DFT results

Calculations on Ta in place of Li at the 180° domain wall on (11-20) in R3c LiTaO3 (the Y wall, charge +4, defect at (0.25, 0.25, 0.25) of the non-polar parent's rhombohedral cell, one defect per 81 Å² of wall) with PBEsol on r2SCAN+rVV10 geometries (remark: not checked against measurements; the periodic cell distorts the wall's potential step; uncorrected for its images' field, which can attract the wall) yield an E_b to the domain wall (positive if attractive) of 0.033 eV and an absolute energy difference between the two domains of 0.000 eV.
Calculations on paired Sc_Al and V_N at the 180° DW on (21-30) in wz-AlN (IDB*-type boundary kinked every 2½ cells, advancing by displacement of its kinks, defect in the +1 charge state occupying (0.333, 0.667, 0) and (0.333, 0.667, -0.5) of the non-polar parent structure's cell, 82 Å² of wall per defect) with r2SCAN+rVV10 (remark: not checked against measurements; uncorrected for its images' field, which can attract the wall) yield an E_b to the domain wall (positive if attractive) of 0.254 eV and an absolute energy difference between the two domains of 0.219 eV.
Calculations on Y in place of Hf paired with a vacancy of O at the 180° domain wall on (100) in polar orthorhombic (Pca21) HfO2 (with the tetragonal pattern kept and the polar layers in register, charge +1, defect at (0.5, 0, 0.5) and (0.25, -0.25, 0.25) of the non-polar parent's cell, 3-fold O site, one defect per 51 Å² of wall) with r2SCAN+rVV10 (remark: not checked against measurements; the wall slides freely from some places; the fixed cell favours places midway through a step; uncorrected for its images' field, which can attract the wall) yield an E_b to the domain wall (positive if attractive) of 0.586 eV.
Calculations on the Sc-for-Al and O-for-N co-substitution pair at the (21-30) 180° domain wall of wurtzite-structure AlN (IDB*-type boundary kinked every 2½ cells, advancing by displacement of its kinks, defect in the +1 charge state occupying (0.333, 0.667, 0) and (-0.333, 0.333, 0) of the non-polar parent structure's cell, 123 Å² of wall per defect) with PBEsol on r2SCAN+rVV10 geometries (remark: not checked against measurements; uncorrected for its images' field, which can attract the wall) yield an E_b to the domain wall (positive if attractive) of 0.218 eV and an absolute energy difference between the two domains of 0.000 eV.
Calculations on 180° domain wall on (100) in ferroelectric orthorhombic Pca2_1 Hf0.5Zr0.5O2 with La substituted for Hf at the wall (tetragonal distortion pattern retained, polar layers in registry, alternating (001) cation planes, q = -1, defect at fractional coordinates (0, 0, 0) of the nonpolar parent, 51 Å² of wall per defect) with HSE06 on r2SCAN+rVV10 geometries (remark: not checked against measurements; the fixed cell favours places midway through a step; uncorrected for its images' field, which can attract the wall) yield an E_b to the domain wall (positive if attractive) of 0.076 eV.
With PBEsol on r2SCAN+rVV10 geometries, we obtain for Si in place of Hf at the 180° domain wall on (110) in polar orthorhombic (Pca21) HfO2 (with the tetragonal pattern reversed and the polar layers in register, charge 0, defect at (0, 0, 0) of the non-polar parent's cell, one defect per 73 Å² of wall) (remark: not checked against measurements; the wall is held partway through a step, so it depends on the defects' spacing) an E_b to the domain wall (positive if attractive) of 0.345 eV.
With LDA on r2SCAN+rVV10 geometries, we obtain for a nitrogen vacancy point defect sitting on the 180° wall between polar domains, wall plane (10-10), in AlN with the wurtzite (B4) structure (defect of charge +1 at the zigzag IDB*, one per 94 Å² of wall, crystal biaxially strained by +4% in the basal plane) (remark: not checked against measurements; uncorrected for its images' field, which can attract the wall) an E_b to the domain wall (positive if attractive) of 0.144 eV and an absolute energy difference between the two domains of 0.000 eV.
With PBEsol on r2SCAN+rVV10 geometries, we obtain for Y in place of Hf at the 180° domain wall on (110) in polar orthorhombic (Pca21) Hf0.5Zr0.5O2 (with the tetragonal pattern reversed and the polar layers in register, cations ordered in planes that alternate along c, charge -1, defect at (0.5, 0.5, 0) of the non-polar parent's cell, one defect per 74 Å² of wall) (remark: not checked against measurements; uncorrected for its images' field, which can attract the wall) an E_b to the domain wall (positive if attractive) of 0.091 eV and an absolute energy difference between the two domains of 0.000 eV.
With PBEsol on r2SCAN+rVV10 geometries, we obtain for Al in place of Hf paired with a vacancy of O at the 180° domain wall on (100) in polar orthorhombic (Pca21) Hf0.5Zr0.5O2 (with the tetragonal pattern reversed and the polar layers in register, cations ordered in planes that alternate along c, charge +1, defect at (0, 0, 0) and (0.25, -0.25, 0.25) of the non-polar parent's cell, 3-fold O site, one defect per 51 Å² of wall) (remark: not checked against measurements; the defect changes its form as the wall passes; a layer can be half reversed, so the wall's places are only nominal; the wall doesn't stay at some places; the wall slides freely from some places; uncorrected for its images' field, which can attract the wall) an E_b to the domain wall (positive if attractive) of 0.992 eV.
With r2SCAN+rVV10, we obtain for Al_Zr–V_O complex at the 180° (100) domain wall in orthorhombic Pca2_1 ZrO2 (with the tetragonal pattern reversed and the polar layers in register, charge +1, defect at (0, 0, 0) and (-0.25, -0.25, 0.25) of the non-polar parent's cell, 3-fold O site, one defect per 51 Å² of wall) (remark: not checked against measurements; the wall slides freely from some places; uncorrected for its images' field, which can attract the wall) an E_b to the domain wall (positive if attractive) of 0.648 eV.
With LDA on r2SCAN+rVV10 geometries, we obtain for 180° domain wall on (010) in ferroelectric orthorhombic Pca2_1 Hf0.5Zr0.5O2 with Sc substituted for Hf at the wall (tetragonal distortion in antiphase across a Pbca-like boundary, polar layers not offset, cation planes alternating along the c axis, net charge -1, defect at nonpolar parent coordinates (0, 0, 0), 53 Å² of boundary per defect) (remark: not checked against measurements; uncorrected for its images' field, which can attract the wall) an E_b to the domain wall (positive if attractive) of 0.015 eV and an absolute energy difference between the two domains of 0.002 eV.
With PBEsol on r2SCAN+rVV10 geometries, we obtain for a 180° domain wall on (100) in tetragonal BaTiO3 containing an O vacancy (coherently strained on SrTiO3, defect in the +2 charge state at (0.5, 0.5, 0) of the non-polar reference cell, areal defect density on the wall 1/65 Å⁻²) (remark: not checked against measurements; the defect partly reverses its neighbours; uncorrected for its images' field, which can attract the wall) an E_b to the domain wall (positive if attractive) of 0.036 eV and an absolute energy difference between the two domains of 0.001 eV.
Calculations on Y_Al substitutional defect at the 180° DW on (21-30) in wz-AlN (inversion domain boundary (IDB*) stepping via migration of its kinks, kink spacing 2½ cells, -2% biaxial strain normal to the polar axis, q = 0, 81 Å² of wall per defect) with r2SCAN on r2SCAN+rVV10 geometries (remark: not checked against measurements; a deeper place may be missing) yield an E_b to the domain wall (positive if attractive) of 0.078 eV.
Calculations on 180° domain wall on (010) in ferroelectric orthorhombic Pca2_1 Hf0.5Zr0.5O2 with H substituted for O at the wall (unchanged tetragonal pattern, no offset of the polar layers, alternating (001) cation layers, defect of charge +1 at (0.25, 0.75, 0.25) in the nonpolar parent's unit cell, 3-coordinated O site, one defect per 53 Å² of domain wall) with r2SCAN+rVV10 (remark: not checked against measurements; uncorrected for its images' field, which can attract the wall) yield an E_b to the domain wall (positive if attractive) of 0.064 eV and an absolute energy difference between the two domains of 0.019 eV.
With r2SCAN+rVV10, we obtain for 180° domain wall on (010) in ferroelectric orthorhombic Pca2_1 HfO2 with H substituted for O at the wall (unflipped tetragonal distortion, zero polar-layer shift across the wall, q = +1, defect at x = 0.25, y = 0.25, z = 0.25 of the nonpolar parent cell, 4-fold O site, areal density 1/(53 Å²) on the wall) (remark: not checked against measurements; uncorrected for its images' field, which can attract the wall) an E_b to the domain wall (positive if attractive) of 0.460 eV and an absolute energy difference between the two domains of 0.001 eV.
Calculations on 180° domain wall on (010) in ferroelectric orthorhombic Pca2_1 Hf0.5Zr0.5O2 with F substituted for O at the wall (with the tetragonal pattern reversed and the polar layers in register, which is locally Pbca, cations ordered in planes that alternate along c, charge +1, defect at (0.25, 0.25, 0.25) of the non-polar parent's cell, 4-fold O site, one defect per 53 Å² of wall) with r2SCAN on r2SCAN+rVV10 geometries (remark: not checked against measurements; uncorrected for its images' field, which can attract the wall) yield an E_b to the domain wall (positive if attractive) of 0.002 eV and an absolute energy difference between the two domains of 0.014 eV.
With r2SCAN+rVV10, we obtain for a vacancy of oxygen at the 180-degree domain wall on (100) in polar orthorhombic (Pca21) Hf0.5Zr0.5O2 (with the tetragonal pattern reversed and the polar layers in register, cations ordered in planes that alternate along c, charge 0, defect at (0.25, 0.25, 0.25) of the non-polar parent's cell, 4-fold O site, one defect per 51 Å² of wall) (remark: not checked against measurements) an E_b to the domain wall (positive if attractive) of 0.095 eV and an absolute energy difference between the two domains of 0.028 eV.
Calculations on a vacancy of oxygen at the 180-degree domain wall on (100) in polar orthorhombic (Pca21) HfO2 (unflipped tetragonal distortion, zero polar-layer shift across the wall, q = 0, defect at x = 0.25, y = 0.25, z = 0.25 of the nonpolar parent cell, 4-fold O site, areal density 1/(51 Å²) on the wall) with PBEsol on r2SCAN+rVV10 geometries (remark: not checked against measurements; the fixed cell favours places midway through a step) yield an E_b to the domain wall (positive if attractive) of 0.031 eV.
With PBEsol on r2SCAN+rVV10 geometries, we obtain for C_N substitutional defect at the 180° DW on (10-10) in wz-AlN (IDB* zigzag inversion boundary, net charge -1 on the defect, defect density on the wall 1 per 185 Å²) (remark: not checked against measurements; uncorrected for its images' field, which can attract the wall) an E_b to the domain wall (positive if attractive) of 0.025 eV and an absolute energy difference between the two domains of 0.000 eV.
With PBEsol on r2SCAN+rVV10 geometries, we obtain for 180° domain wall on (100) in ferroelectric orthorhombic Pca2_1 HfO2 with Gd substituted for Hf at the wall (no sign change of the tetragonal X_2⁻ mode, polar layers in register, net charge -1, defect at fractional position (0.5, 0, 0.5) of the nonpolar parent, wall area 51 Å² per defect) (remark: not checked against measurements; the fixed cell favours places midway through a step; uncorrected for its images' field, which can attract the wall) an E_b to the domain wall (positive if attractive) of 0.043 eV.
Calculations on silver substituted for lithium at the 180° domain wall on the (11-20) plane of LiNbO3 (space group R3c) (Y-wall, charge state 0, defect site (0.25, 0.25, 0.25) in rhombohedral coordinates of the non-polar reference structure, 82 Å² wall area per defect) with PBEsol on r2SCAN+rVV10 geometries (remark: not checked against measurements) yield an E_b to the domain wall (positive if attractive) of 0.101 eV and an absolute energy difference between the two domains of 0.001 eV.
Calculations on Sc in place of Ga paired with Sc in place of Ga at the 180° domain wall on (10-10) in wurtzite GaN (the zigzag inversion boundary IDB*, charge 0, defect at (0.333, 0.667, 0) and (-0.333, 0.333, -0.5) of the non-polar parent's cell, one defect per 99 Å² of wall) with r2SCAN+rVV10 (remark: not checked against measurements) yield an E_b to the domain wall (positive if attractive) of 0.237 eV and an absolute energy difference between the two domains of 0.000 eV.
With PBEsol on r2SCAN+rVV10 geometries, we obtain for Gd_Al substitutional defect at the 180° DW on (21-30) in wz-AlN (IDB* structure, kink-kink separation 2.5 cells, kink-mediated wall motion using the existing kinks, defect charge state q = 0, areal density 1/(82 Å²) on the wall) (remark: not checked against measurements; a deeper place may be missing) an E_b to the domain wall (positive if attractive) of 0.044 eV.
Calculations on 180° domain wall on (100) in ferroelectric orthorhombic Pca2_1 Hf0.5Zr0.5O2 with N substituted for O at the wall (unchanged tetragonal pattern, no offset of the polar layers, alternating (001) cation layers, defect of charge -1 at (0.25, 0.75, 0.25) in the nonpolar parent's unit cell, 3-coordinated O site, one defect per 51 Å² of domain wall) with r2SCAN+rVV10 (remark: not checked against measurements; the fixed cell favours places midway through a step; uncorrected for its images' field, which can attract the wall) yield an E_b to the domain wall (positive if attractive) of -0.056 eV.